DFT results

Formula & System & Theory & Remark & Result \\
\hline
Y at the Σ13 (510)[001] STGB in bcc Mo & one solute per 0.76 nm² of boundary area & PBEsol & only its sign in r2SCAN was checked against measurements & Rice-Wang change in cleavage work per impurity atom (negative when embrittling), impurity at its minimum-energy site on either cleaved surface -1.43 eV \\
As (Si site) at the Si-term. NiSi$_2$(111)/Si-term. 3C-SiC(111) coincidence interface & one impurity atom per 1.13 nm², near-coincidence match of 9:13 surface cells, in-plane rotation 13.9°, misfit accommodated by straining SiC 2.9% and 2.9% & RPBE & the same calculation in r2SCAN missed its lab check; an idealized interface, with no sites tried inside the SiC; the conductor would break within itself first; includes a transfer of charge that parted faces wouldn't have & Rice-Wang change in work of separation per solute atom, solute on the SiC fracture surface (negative if embrittling) -1.83 eV \\
P-segregated Ir(111)/wz-AlN(000$\bar{1}$) coincidence interface, N-terminated & one impurity atom per 0.77 nm², near-coincidence match of 4:3 surface cells, in-plane rotation 30°, misfit accommodated by straining AlN 1% and 1% & PBEsol & the same calculation in r2SCAN missed its lab check; an idealized interface, with no sites tried inside the AlN; the fracture surfaces are metastable & Rice-Wang ΔW$_{sep}$ per solute, solute retained on the cleaved Ir surface (< 0 embrittling) -1.54 eV \\
fcc Rh Σ11 (113)[1$\bar{1}$0] symmetric tilt grain boundary containing Pt solute & one solute per 0.84 nm² of boundary area & RPBE & only its sign in r2SCAN was checked against measurements & Rice-Wang change in cleavage work per impurity atom (negative when embrittling), impurity at its minimum-energy site on either cleaved surface -0.24 eV \\